Simulation summary

bare W(110) surface, reaction MoCl5 → MoCl4* + Cl* at a full inhibitor layer of acetone (bound by acetone → C3H5O* + ½ H2; 4.7 per nm²), A = 1.48 nm² per cell by rev-vdW-DF2//r²SCAN+rVV10 (remark: not checked against measurements; a product has no bond to the surface, and might desorb; the inhibitors move aside, over an unknown barrier) → reaction energy (from the separated reactants to the adsorbed products) -1.18 eV
Si(110), with one H on each top Si atom, reaction Mo(CO)6 → Mo(CO)5* + CO, 1.25 nm² cell by r²SCAN+rVV10 (remark: not checked against measurements) → reaction energy (from the separated reactants to the adsorbed products) 0.55 eV, reaction energy (from the separated reactants to the separated products) 0.65 eV, desorption energy of the gaseous product 0.10 eV
bare Co(0001) surface, reaction MoO2Cl2 → MoO2Cl2* (between the inhibitors) at a full inhibitor layer of butanal (bound by butanal → C4H7O* + ½ H2; 6.1 per nm²), less one molecule per cell,, A = 1.47 nm² per cell by optB88-vdW//r²SCAN+rVV10 (remark: not checked against measurements; the inhibitors move aside, over an unknown barrier; the reference layer relaxed to a lower form) → reaction energy (from the separated reactants to the adsorbed products) -1.40 eV
amorphous WO3 with 4.1 OH per nm² (a model of tungsten's native oxide), reaction O-H* + MoO2Cl2 → O-MoO2Cl* + HCl at a full inhibitor layer of trimethoxy(propyl)silane (bound by Si(nPr)(OMe)3 + H* → SiC5H13O2* + CH4O; 2.0 per nm²), less one molecule per cell,, 1.46 nm² cell by ωB97M-V//r²SCAN+rVV10 (remark: not checked against measurements; one patch of a glass that a learned potential made) → reaction energy (from the separated reactants to the adsorbed products) -0.35 eV
a-HfO2 (6.7 OH/nm²), reaction OctPO3H2 → C8H18O3P* + H* (by O-H scission; OctPO3H2 = octylphosphonic acid), A = 2.39 nm² per cell by ωB97M-V//r²SCAN+rVV10 (remark: not checked against measurements; one patch of a glass that a learned potential made) → reaction energy (from the separated reactants to the adsorbed products) -2.90 eV
amorphous Si3N4 with 4.3 NH2 and 4.3 NH per nm², reaction N-H* + HfCp(NMe2)3 → N-Hf(C5H5)(NMe2)2* + HNMe2 (HfCp(NMe2)3 = (cyclopentadienyl)tris(dimethylamido)hafnium), 1.16 nm² cell by ωB97M-V//r²SCAN+rVV10 (remark: not checked against measurements; its edge-sharing tetrahedra may be unusually reactive; one patch of a glass that a learned potential made; the slab has a lower form) → reaction energy (from the separated reactants to the adsorbed products) -1.23 eV, reaction energy (from the separated reactants to the separated products) -1.00 eV, desorption energy of the gaseous product 0.23 eV
hydroxylated monoclinic ZrO2(-111), with 4.5 bridging OH per nm², carrying the product of O-H* + Ru(PhEt)(Et-chd) → O-Ru(PhEt)(Et-chd·H)*, reaction Ru(PhEt)(Et-chd·H)* + H2 → Ru(Et-chd·H)(H2)* + PhEt (with further changes of bonds, with the co-reactant's H-H bond parted), A = 1.33 nm² per cell by HSE06-D3(BJ)//r²SCAN+rVV10 (remark: not checked against measurements; other bonds change too) → reaction energy (from the separated reactants to the adsorbed products) -0.49 eV, reaction energy (from the separated reactants to the separated products) 0.40 eV, desorption energy of the gaseous product 0.89 eV
a-Ta2O5 (4.7 OH/nm²), reaction Ru(tmm)(CO)3 → Ru(tmm)(CO)2* + CO (Ru(tmm)(CO)3 = tricarbonyl(trimethylenemethane)ruthenium) at a full inhibitor layer of butylphosphonic acid (bound by BuPO3H2 + OH* → PC4H10O3* + H2O; 4.7 per nm²), less one molecule per cell,, A = 1.27 nm² per cell by HSE06-D3(BJ)//r²SCAN+rVV10 (remark: not checked against measurements; a surface atom is drawn up, over an unknown barrier; one patch of a glass that a learned potential made; the reference layer relaxed to a lower form; the slab has a lower form) → reaction energy (from the separated reactants to the separated products) 2.52 eV
amorphous MoO3 with 4.1 OH per nm² (a model of molybdenum's native oxide), carrying the product of O-H* + MoCl5 → O-MoCl4* + HCl (with that O pulled off the surface), reaction MoOCl4* + H2 → MoHCl4(OH)*, A = 1.46 nm² per cell by rev-vdW-DF2//r²SCAN+rVV10 (remark: not checked against measurements; one patch of a glass that a learned potential made; the precursor's own reaction is doubtful) → reaction energy (from the separated reactants to the adsorbed products) 0.92 eV
clean (100) surface of TiN, reaction GaMe3 → GaMe2* + Me* (GaMe3 = trimethylgallium) at a full inhibitor layer of aniline (bound by aniline → C6H6N* + ½ H2; 4.5 per nm²), A = 1.78 nm² per cell by rev-vdW-DF2//r²SCAN+rVV10 (remark: not checked against measurements) → reaction energy (from the separated reactants to the adsorbed products) 1.52 eV
hydroxylated (0001) surface of hexagonal La2O3 with 10.0 OH groups per nm², reaction HfCp(NMe2)3 → Hf(C5H5)(NMe2)2* + NMe2* (HfCp(NMe2)3 = (cyclopentadienyl)tris(dimethylamido)hafnium), A = 1.20 nm² per cell by r²SCAN+rVV10 (remark: not checked against measurements; the slab has a lower form; the surface has many forms, and lower ones may exist) → reaction energy (from the separated reactants to the adsorbed products) -2.06 eV
pristine Si–Co–Si trilayer-terminated CoSi2(111), reaction aniline → NHPh* + H* (by N-H scission), A = 1.10 nm² per cell by r²SCAN+rVV10 (remark: not checked against measurements) → reaction energy (from the separated reactants to the adsorbed products, with the surface annealed) -1.79 eV
Ge(100)-(2×1):H with one H per dimer atom, reaction Ge-H* + MoCl5 → Ge-Cl* + MoHCl4, A = 1.28 nm² per cell by optB88-vdW//r²SCAN+rVV10 (remark: not checked against measurements) → reaction energy (from the separated reactants to the adsorbed products) -0.88 eV, reaction energy (from the separated reactants to the separated products) -0.05 eV, desorption energy of the gaseous product 0.84 eV
bare Cu(110) surface, reaction MoCl5 → MoCl4* + Cl* at a full inhibitor layer of (dimethylamino)trimethylsilane (bound by SiMe3(NMe2) → SiC5H14N* + ½ H2; 1.9 per nm²), A = 1.08 nm² per cell by optB88-vdW//r²SCAN+rVV10 (remark: not checked against measurements; the inhibitors move aside, over an unknown barrier) → reaction energy (from the separated reactants to the adsorbed products) -2.99 eV
bare Mo(110) surface, reaction C3H9Si* → CH3* + C2H6Si* at a full inhibitor layer of chlorotrimethylsilane (bound by SiMe3Cl → SiC3H9* + Cl*; 2.0 per nm²), A = 1.54 nm² per cell by r²SCAN+rVV10 (remark: this method missed its lab check on layers' densities and losses; the products may lie far above their lowest places) → reaction energy (to the adsorbed products) 0.09 eV
bare cubic TaN(100), distorted, reaction EtOH → OEt* + H* (by O-H scission, on the surface's metal atoms; EtOH = ethanol), 1.54 nm² cell by RPBE//r²SCAN+rVV10 (remark: not checked against measurements; a structure isn't fully relaxed; its electronic state is in doubt; the ideal slab's distortion is peculiar to this cell) → reaction energy (from the separated reactants to the adsorbed products) -1.46 eV
bare Ru(0001) surface, reaction Co(iPr-amd)2 → Co(iPr-amd)* + iPr-amd* (Co(iPr-amd)2 = bis(N,N'-diisopropylacetamidinato)cobalt), A = 1.57 nm² per cell by RPBE//r²SCAN+rVV10 (remark: not checked against measurements) → reaction energy (from the separated reactants to the adsorbed products, with the surface annealed) -0.21 eV
methyl-terminated amorphous SiO2 with residual OH (2.8 Si-CH3 and 1.4 OH per nm²), a model of SiOCH, reaction CoCp(CO)2 → Co(C5H5)(CO)* + CO (CoCp(CO)2 = dicarbonyl(cyclopentadienyl)cobalt) at a full inhibitor layer of acetic acid (bound by AcOH + OH* → C2H3O2* + H2O; 0.7 per nm²), A = 1.45 nm² per cell by HSE06-D3(BJ)//r²SCAN+rVV10 (remark: not checked against measurements; one patch of a glass that a learned potential made; the slab may have a lower form) → reaction energy (from the separated reactants to the adsorbed products) 1.05 eV, reaction energy (from the separated reactants to the separated products) 1.31 eV
a-Al2O3 (7.2 OH/nm²), reaction C11H19O2* + H2 → Hthd + H* at a full inhibitor layer of 2,2,6,6-tetramethyl-3,5-heptanedione (enol) (bound by Hthd + OH* → C11H19O2* + H2O; 1.8 per nm²), A = 1.11 nm² per cell by optB88-vdW//r²SCAN+rVV10 (remark: r2SCAN+rVV10 missed its lab check on layers' densities and losses; one patch of a glass that a learned potential made; the slab has a lower form) → reaction energy (from the separated reactants to the adsorbed products) 1.83 eV, reaction energy (from the separated reactants to the separated products) 2.82 eV, desorption energy of the gaseous product 0.99 eV
bare tetragonal W2N(001), of the β-Mo2N type, reaction Ru(tmm)(CO)3 → C7H5O3Ru* + H* (by C-H scission, on the surface's metal atoms; Ru(tmm)(CO)3 = tricarbonyl(trimethylenemethane)ruthenium), 1.46 nm² cell by r²SCAN+rVV10 (remark: not checked against measurements; its electronic state is in doubt; the slab has a lower form) → reaction energy (from the separated reactants to the adsorbed products, with the surface annealed) -5.61 eV
disordered RuO2/Ru(0001) with 3.8 OH nm⁻², a stand-in for ruthenium's native oxide, reaction C4H9S* + H2 → BuSH + H* at a full inhibitor layer of butanethiol (bound by BuSH + OH* → C4H9S* + H2O; 3.8 per nm²), A = 1.57 nm² per cell by r²SCAN+rVV10 (remark: this method missed its lab check on layers' densities and losses; a structure isn't fully relaxed; its electronic state is in doubt; one patch of a glass that a learned potential made; other bonds change too) → reaction energy (from the separated reactants to the adsorbed products) -0.42 eV, desorption energy of the gaseous product 2.00 eV
w-CoO(0001) with a bridging OH density of 5.7 × 10¹⁴ cm⁻² (Co native oxide model), reaction O-H* + HfCp2Me2 → O-Hf(C5H5)2Me* + CH4 (HfCp2Me2 = bis(cyclopentadienyl)dimethylhafnium), A = 1.40 nm² per cell by HSE06-D3(BJ)//r²SCAN+rVV10 (remark: not checked against measurements) → reaction energy (from the separated reactants to the adsorbed products) -2.02 eV, reaction energy (from the separated reactants to the separated products) -1.62 eV, reaction energy (from the separated reactants to the separated products, with the surface annealed) -2.41 eV, desorption energy of the gaseous product 0.39 eV